1. Mg13In4Al12 (I-43m, no. 217): r2SCAN meta-GGA decomposition energy ΔEd (compound minus competing phases) 72 meV atom⁻¹, Fermi-level density of states 0.40 per eV per atom
2. Ta8W7Au6 (100) surface (Fmmm, no. 69): learned potential, on a structure that it relaxed and DFT didn't ΔE_H* (MLFF energy and relaxation, not DFT-relaxed) -1.06 eV